Simulation summary

At the r2SCAN level, monoclinic Ge1 Ir2 Zr2 in C2/c shows a V/N of 17.6 Å³ per atom. At the r2SCAN level, trigonal H1 La1 Pd1 Sb1 in P3m1 shows a V/N of 19.5 Å³ per atom. At the r2SCAN level, triclinic As2 Ba2 O7 in P-1 shows a V/N of 16.6 Å³ per atom. According to r²SCAN+rVV10, Cu3Sc4Te8 in Imm2 has a V/N of 27.0 Å³ per atom.